Simulation summary

amorphous oxide with a metal composition of In:Ga:Zn = 2:1:1, O atom (bonded to 3 In and 1 Zn at 1.97 to 2.27 Å), quenched, defect-free, sample ID 5 / HSE06 on r²SCAN geometries (remark: such values missed their lab check; a learned potential made the glass) / ¹⁷O QCC (C_Q) -2.43 MHz
glassy In2O3, O atom (of a hydroxyl; neighbours In at 2.18 Å (which has 6 O), In at 2.18 Å (5 O), In at 2.57 Å (6 O); H at 0.970 Å; 0.97 Å from the defect) at interstitial H (charge +1; as a hydroxyl; nearest metals In at 2.6 Å, In at 2.6 Å, In at 2.8 Å, In at 2.8 Å and In at 3.5 Å) / LAK on r²SCAN geometries (remark: such values missed their lab check; a learned potential made the glass) / ¹⁷O QCC (C_Q) -6.25 MHz / η_Q 0.65
glassy Ga2O3, O atom (bonded to 3 Ga at 1.86 to 2.16 Å), quenched, defect-free, sample ID 4 / HSE06 on r²SCAN geometries (remark: such values missed their lab check; a learned potential made the glass) / ¹⁷O QCC (C_Q) 3.54 MHz
amorphous oxide with a metal composition of In:Ga:Zn = 1:2:1, O atom (bonded to 1 In, 2 Ga and 1 Zn; 3.93 Å from the defect) at an O vacancy holding one H (charge +1; as H on metal; the missing O was bonded to 3 Ga; nearest metals Ga at 1.9 Å, Ga at 2.3 Å, Ga at 2.3 Å, Zn at 2.5 Å and Ga at 3.4 Å) / LAK on r²SCAN geometries (remark: such values missed their lab check; a learned potential made the glass) / ¹⁷O QCC (C_Q) 3.03 MHz
amorphous In-Ga-Zn oxide (In:Ga:Zn = 2:2:1), O atom (bonded to 2 In and 2 Ga; 3.56 Å from the defect) at interstitial H (charge +1; as a hydroxyl; nearest metals Ga at 2.4 Å, Zn at 2.5 Å, Ga at 2.5 Å, Ga at 2.8 Å and In at 2.9 Å) / HSE06 on r²SCAN geometries (remark: such values missed their lab check; a learned potential made the glass; includes a lasting rearrangement of the glass) / ¹⁷O QCC (C_Q) -2.13 MHz
amorphous In-Ga-Zn oxide (In:Ga:Zn = 4:2:3), O atom (bonded to 2 In and 2 Zn; 3.01 Å from the defect) at an O vacancy (charge +2; the missing O was bonded to 2 In, 1 Ga and 1 Zn; nearest metals Zn at 1.8 Å, Ga at 2.5 Å, In at 2.6 Å, In at 2.7 Å and Zn at 3.5 Å) / r²SCAN (remark: such values missed their lab check; a learned potential made the glass; the structure isn't a minimum in HSE06) / ¹⁷O QCC (C_Q) 2.36 MHz / η_Q 0.64
amorphous InGaZnO4 (cooled at 270 K/ps), O atom (bonded to 1 In and 2 Ga; 3.39 Å from the defect) at interstitial H (charge -1; as a hydroxyl; nearest metals Zn at 2.1 Å, Ga at 2.3 Å, Ga at 2.5 Å, In at 2.9 Å and In at 3.2 Å) / r²SCAN (remark: such values missed their lab check; a learned potential made the glass; metals trap two of the electrons, and in HSE06 such forms are almost never as stable as charge +1; includes a lasting rearrangement of the glass) / ¹⁷O QCC (C_Q) 6.46 MHz / η_Q 0.36
amorphous oxide with a metal composition of In:Ga:Zn = 4:1:1, O atom (bonded to 4 In; 2.65 Å from the defect) at an O vacancy holding two H (charge +2; as one H on metal and a hydroxyl; the missing O was bonded to 3 In and 1 Ga; nearest metals In at 2.2 Å, In at 2.2 Å, In at 2.3 Å, Ga at 2.4 Å and In at 3.1 Å) / HSE06 on r²SCAN geometries (remark: such values missed their lab check; a learned potential made the glass) / ¹⁷O QCC (C_Q) 3.09 MHz
amorphous In-Ga-Zn oxide (In:Ga:Zn = 5:1:3), O atom (bonded to 2 In and 1 Ga; 2.54 Å from the defect) at an O vacancy (charge +2; the missing O was bonded to 3 In; nearest metals In at 2.1 Å, In at 2.4 Å, In at 2.5 Å, Ga at 3.1 Å and Zn at 3.5 Å) / HSE06 on r²SCAN geometries (remark: such values missed their lab check; a learned potential made the glass) / ¹⁷O QCC (C_Q) 3.50 MHz
amorphous oxide with a metal composition of In:Ga:Zn = 3:1:2, O atom (bonded to 3 In and 1 Zn at 2.06 to 2.34 Å), quenched, defect-free, sample ID 3 / r²SCAN (remark: such values missed their lab check; a learned potential made the glass) / ¹⁷O QCC (C_Q) -1.97 MHz / η_Q 0.82
amorphous Ga-Zn-O with Ga:Zn = 1:1, O atom (bonded to 1 Ga and 3 Zn at 1.89 to 2.13 Å), quenched, defect-free, sample ID 1 / HSE06 on r²SCAN geometries (remark: such values missed their lab check; a learned potential made the glass) / ¹⁷O QCC (C_Q) -2.51 MHz
amorphous oxide with a metal composition of In:Ga:Zn = 2:1:3, O atom (bonded to 1 In and 3 Zn; 3.55 Å from the defect) at interstitial H (charge -1; as a hydroxyl; nearest metals Ga at 2.4 Å, Zn at 2.5 Å, Zn at 2.5 Å, In at 2.5 Å and Zn at 2.6 Å) / r²SCAN (remark: such values missed their lab check; a learned potential made the glass; it may ionize in a larger cell; metals trap two of the electrons, and in HSE06 such forms are almost never as stable as charge +1; includes a lasting rearrangement of the glass) / ¹⁷O QCC (C_Q) -2.46 MHz / η_Q 0.53